compound & case & theory & remark & result \\
\hline
InGaZnO$_{4}$ (amorphous) & O atom (bonded to 1 In, 1 Ga and 2 Zn; 3.82 Å from the defect) at interstitial H (charge -1; as a hydroxyl; nearest metals In at 2.4 Å, Zn at 2.5 Å, Ga at 2.6 Å, Zn at 2.9 Å and In at 3.0 Å) & HSE06 on r2SCAN geometries & such values missed their lab check; a learned potential made the glass; the structure isn't a minimum in HSE06; it may ionize in a larger cell; metals trap two of the electrons, and in HSE06 such forms are almost never as stable as charge +1 & ¹⁷O quadrupole coupling C_Q (eQV_zz/h) 3.09 MHz \\
In$_{2}$O$_{3}$ (amorphous) & O atom (bonded to 4 In at 2.05 to 2.30 Å), pristine structure from quench run 1 & HSE06 on r2SCAN geometries & such values missed their lab check; a learned potential made the glass & ¹⁷O quadrupole coupling C_Q (eQV_zz/h) 2.32 MHz \\
amorphous phase of In-Ga-Zn-O with 4:1:1 cation stoichiometry & O atom (bonded to 2 In, 1 Ga and 1 Zn; 3.49 Å from the defect) at an O vacancy (charge +2; the missing O was bonded to 3 In and 1 Zn; nearest metals In at 2.3 Å, In at 2.4 Å, In at 2.4 Å, Zn at 2.7 Å and Ga at 3.6 Å) & LAK on r2SCAN geometries & such values missed their lab check; a learned potential made the glass; includes a lasting rearrangement of the glass & ¹⁷O quadrupole coupling C_Q (eQV_zz/h) 1.17 MHz \\
amorphous phase of In-Ga-Zn-O with 3:1:1 cation stoichiometry & O atom (bonded to 4 In; 3.06 Å from the defect) at an O vacancy (charge +2; the missing O was bonded to 1 In and 2 Ga; nearest metals Ga at 2.0 Å, In at 2.1 Å, Ga at 2.3 Å, Zn at 2.7 Å and In at 3.4 Å) & LAK on r2SCAN geometries & such values missed their lab check; a learned potential made the glass & ¹⁷O quadrupole coupling C_Q (eQV_zz/h) 1.57 MHz \\
amorphous phase of In-Ga-Zn-O with 2:1:1 cation stoichiometry & O atom (bonded to 2 In and 1 Ga; 3.50 Å from the defect) at an O vacancy (charge 0; the missing O was bonded to 3 In and 1 Zn; nearest metals Zn at 1.7 Å, In at 1.8 Å, In at 2.2 Å, In at 2.6 Å and Zn at 3.5 Å) & HSE06 on r2SCAN geometries & such values missed their lab check; a learned potential made the glass & ¹⁷O quadrupole coupling C_Q (eQV_zz/h) 4.88 MHz \\
amorphous phase of In-Ga-Zn-O with 1:3:2 cation stoichiometry & O atom (bonded to 1 In, 1 Ga and 1 Zn; 2.86 Å from the defect) at interstitial H (charge +1; as a hydroxyl; nearest metals Zn at 2.4 Å, Zn at 2.5 Å, In at 2.6 Å, Ga at 2.6 Å and In at 2.7 Å) & LAK on r2SCAN geometries & such values missed their lab check; a learned potential made the glass & ¹⁷O quadrupole coupling C_Q (eQV_zz/h) 5.00 MHz \\
amorphous phase of In-Ga-Zn-O with 1:1:2 cation stoichiometry & O atom (bonded to 2 Ga and 1 Zn at 1.81 to 2.03 Å), pristine structure from quench run 1 & HSE06 on r2SCAN geometries & such values missed their lab check; a learned potential made the glass & ¹⁷O quadrupole coupling C_Q (eQV_zz/h) 5.64 MHz \\
amorphous In-Ga-Zn oxide (In:Ga:Zn = 3:1:2) & O atom (bonded to 1 In, 1 Ga and 1 Zn at 1.87 to 2.09 Å), defect-free, quenched sample 5 & r²SCAN & such values missed their lab check; a learned potential made the glass & ¹⁷O quadrupole coupling C_Q (eQV_zz/h) 3.79 MHz; asymmetry parameter of the nuclear quadrupole interaction 0.34 \\
amorphous phase of In-Ga-Zn-O with 4:2:3 cation stoichiometry & O atom (bonded to 1 In, 1 Ga and 1 Zn; 2.63 Å from the defect) at an O vacancy holding one H (charge +1; as H on metal; the missing O was bonded to 3 In; nearest metals In at 2.0 Å, In at 2.2 Å, In at 2.2 Å, Ga at 3.0 Å and Zn at 3.1 Å) & HSE06 on r2SCAN geometries & such values missed their lab check; a learned potential made the glass; the sign means little, as η is near 1 & ¹⁷O quadrupole coupling C_Q (eQV_zz/h) -5.63 MHz \\
amorphous In-Ga-Zn oxide (In:Ga:Zn = 3:2:1) & O atom (bonded to 3 In and 1 Ga at 1.92 to 2.32 Å), defect-free, quenched sample 1 & r2SCAN with semicore states & such values missed their lab check; a learned potential made the glass & ¹⁷O quadrupole coupling C_Q (eQV_zz/h) -1.71 MHz \\
amorphous oxide of In and Ga in the atomic ratio 1:1 & O atom (bonded to 1 In and 2 Ga; 3.17 Å from the defect) at an O vacancy (charge +2; the missing O was bonded to 2 In and 1 Ga; nearest metals In at 2.1 Å, Ga at 2.5 Å, In at 2.6 Å, In at 3.2 Å and In at 3.3 Å) & HSE06 on r2SCAN geometries & such values missed their lab check; a learned potential made the glass; includes a lasting rearrangement of the glass & ¹⁷O quadrupole coupling C_Q (eQV_zz/h) 5.83 MHz \\
amorphous phase of In-Ga-Zn-O with 5:1:3 cation stoichiometry & O atom (bonded to 3 In and 1 Zn; 3.23 Å from the defect) at interstitial H (charge -1; as H on metal; nearest metals In at 1.8 Å, Zn at 1.9 Å, In at 2.7 Å, Zn at 2.8 Å and Zn at 3.6 Å) & HSE06 on r2SCAN geometries & such values missed their lab check; a learned potential made the glass; usually not the lowest form at this charge & ¹⁷O quadrupole coupling C_Q (eQV_zz/h) 1.87 MHz \\